We ran HISS + transition-state theory with a kT/h prefactor on a regular C-O bond near the SiO2/4H-SiC(1-100) interface (0.4 Å into the amorphous SiO2 from interface 1, total charge 0, reaction: C-O + HF → C-F + H-O) (remark: one path at one site in one model; may include a change elsewhere in the stack; not checked against measurements) and found that its log10 of the zero-point-corrected forward rate per second (at 125 °C) is -15.1, its log10 of the zero-point-corrected forward rate per second (at 400 °C) is -3.4, its log10 of the zero-point-corrected reverse rate per second (at 125 °C) is 0.1 and its log10 of the zero-point-corrected reverse rate per second (at 400 °C) is 5.6.
We ran DD-r²SCAN on substitutional Be on the Zr site (BeZr) in monoclinic zirconia (P2_1/c, monoclinic) (N↑ − N↓ equivalent to 1 μB at q = -1 and 0 μB at q = -2) (remark: it has rearranged away from the named sites; one charge is never the lowest (negative U); such values missed their lab check) and found that its vertical emission energy if radiative (electron capture at charge -1) is 3.15 eV.
We ran RPBE//rev-vdW-DF2 on the bond-breaking step Ir(CH2CHCH2)(CO)3* → Ir(CH2CHCH)(CO)3* + hydrogen adatom on iridium (111) with a preadsorbed CO density of 5.6 nm⁻² (lateral cell area: 1.61 nm²) (remark: the barrier may be far too high, as the path may not begin at the reactant's lowest pose) and found that its energy of the transition state relative to the gas-phase reactant is 0.66 eV and its energy of the transition state less that on the clean surface, both relative to the gas is 1.63 eV.
When a polar o-phase (Pca21) Hf0.5Zr0.5O2 (001) film with 6 layers of metal ions and vacuum on both sides ([001] polar axis, alternating Hf/Zr cation planes, OH⁻ adsorption on the positive face and H⁺ adsorption on the negative face, 1 of each per 53 Å² (1×2) cell) is calculated with PBEsol on r²SCAN+rVV10 geometries (remark: not checked against measurements; includes the effect of the field from its faces' net charge; rough, as the bare film leaves this phase), the energy change from the bare film (per pair of charges put on the faces, taking up H2O, negative if favorable) is 0.060 eV.
When gaseous ZnEtI (name: ethyliodozinc) is calculated with binary-encounter-Bethe (BEB) theory on G0W0 levels//ωB97X-D3(BJ) (remark: not checked against measurements), the electron-impact ionization rate coefficient (Maxwellian electrons, kT = 2 eV) is 6.1e-16 m³/s, the electron-impact ionization rate coefficient (Maxwellian electrons, kT = 3 eV) is 4.4e-15 m³/s, the electron-impact ionization rate coefficient (Maxwellian electrons, kT = 5 eV) is 2.5e-14 m³/s and the electron-impact ionization rate coefficient (Maxwellian electrons, kT = 10 eV) is 1.2e-13 m³/s.
We ran r²SCAN+rVV10 on the ligand transfer F* + Sn(CH3)4 → CH3* + SnF(CH3)3, which hands CH3 to a top Hf atom (originally bonded to 6 F) on HfF4 (100) (A = 1.52 nm² per surface cell) (remark: this method missed its lab check on barriers; a more strongly bound state lies off this path) and found that its overall barrier (largest rise from any state to a later one, desorption included) is 1.82 eV.
We ran RPBE on rescaled r²SCAN geometries on cleavage on the (111) plane of Pb (Fm-3m) (cut between atomic planes 2.88 Å apart) (remark: not checked against measurements) and found that its relaxed work of separation (both faces together, in the 1×1 cell) is 0.365 J/m², its rigid work of separation (both faces together, unrelaxed) is 0.420 J/m² and its peak traction (in rigid separation, estimated at r2SCAN's peak opening) is 3.21 GPa.
We ran PBEsol on a P–Sb defect pair (PGe–SbGe) in germanium (at the measured lattice, charge 0, C3v symmetry, local vibrational mode: the only one, 2-fold degenerate) and found that its harmonic wavenumber (64-site cell, one k-point) is 368 cm-1.
We ran r²SCAN+rVV10//rev-vdW-DF2 on SiH2Cl2* → SiHCl2* + H* on I-precovered, Si-terminated NbSi2(10-12) (5.2 I/nm²) (lateral cell area: 1.53 nm²) (remark: the same calculation in rev-vdW-DF2 missed its lab check on clean surfaces' barriers; the surface itself rearranges; the layer rearranges into a higher form than its reference, and a lower one may exist; the barrier may be far too high, as the top wasn't joined to the reactant; no saddle, as the path falls straight to the products) and found that its energy of the proposed path's top above the adsorbed reactant is 0.41 eV.
When an O atom (of a hydroxyl; neighbours In at 2.08 Å (which has 6 O), In at 2.13 Å (6 O), Zn at 2.15 Å (5 O); H at 1.005 Å; 1.01 Å from the defect) at interstitial H (charge +1; as a hydroxyl; nearest metals In at 2.5 Å, Ga at 2.5 Å, In at 2.6 Å, In at 2.7 Å and Zn at 2.8 Å) in amorphous In-Ga-Zn oxide (In:Ga:Zn = 3:1:2) (1 eV broadening, energy scale calibrated to ZnO's measured peak) is calculated with r²SCAN with a full core hole (remark: not checked against measurements; a learned potential made the glass), the peak cross-section of the O K-edge absorption (1st of 3 peaks) is 0.62 Mb, the peak cross-section of the O K-edge absorption (2nd of 3 peaks) is 1.52 Mb and the peak cross-section of the O K-edge absorption (3rd of 3 peaks) is 0.84 Mb.
When free-standing hexagonal BN monolayer with one B atom replaced by Y is calculated with HSE06 (remark: such values missed their lab check), the transition level above valence band (+1/0) is -0.47 eV and the transition level relative to the vacuum level (+1/0) is -7.04 eV.
When diffusion of La-site Sc via La vacancies in hexagonal lanthanum oxide (P-3m1, trigonal) (path: the lowest for long-range travel within one plane, charge -3) is calculated with HSE06 (remark: a rival form or path lies close; not checked against measurements), the lowest principal value of the saddle's elastic dipole less the ground state's orientation average (positive if it expands the crystal) is -2.8 eV, the middle principal value of the saddle's elastic dipole less the ground state's orientation average (positive if it expands the crystal) is 2.4 eV and the highest principal value of the saddle's elastic dipole less the ground state's orientation average (positive if it expands the crystal) is 20.3 eV.
When the removal of one surface atom as H2O(g) on HF-modified α-Al2O3(1-102) (8.2 molecules/nm² adsorbed on the bare surface) (A = 1.22 nm² per surface cell) is calculated with r²SCAN+rVV10 (remark: not checked against measurements; an upper bound), the removal energy (at the easiest site found, with any ligands taken from the surface) is 2.92 eV.
When the reaction SiH4* → SiH3* + H* on Si-terminated PtSi(011) (axes b < a < c) precovered with 3.8 CH3 per nm² (lateral cell area: 1.58 nm²) is calculated with harmonic transition-state theory on rev-vdW-DF2 (remark: this method missed its lab check on clean surfaces' barriers), the log10 of the forward rate constant in s⁻¹ (200 °C) is 5.7, the log10 of the forward rate constant in s⁻¹ (300 °C) is 6.6, the log10 of the forward rate constant in s⁻¹ (400 °C) is 7.3, the log10 of the backward rate constant in s⁻¹ (300 °C, per site at unit coverages) is -2.8 and the log10 of the reaction probability per collision from the gas (300 °C, if the layer doesn't block it) is -5.0.
We ran r²SCAN on interstitial H in zinc-blende ZnS (F-43m) (charge +1, C3v symmetry, atom: the defect's H, with 1 S as neighbours) and found that its on-site force constant (stiffest axis, with all other atoms held) is 25.2 eV/Å², its on-site force constant (middle axis, with all other atoms held) is 0.50 eV/Å², its on-site force constant (softest axis, with all other atoms held) is 0.50 eV/Å² and its harmonic zero-point energy with H less that with D is 59 meV.
We ran r²SCAN+rVV10//rev-vdW-DF2 on the reaction Ni(iPr-amd)2* → Ni(CH3CH(CH2)NC(CH3)NCH(CH3)CH3)(iPr-amd)* + H* on Ni/Si-terminated NiSi(010) (axes b < a < c) (iPr-amd: N,N'-diisopropylacetamidinate) (remark: this method puts whole depositions too far uphill; the surface itself rearranges) and found that its reaction energy (each species adsorbed separately) is -1.76 eV.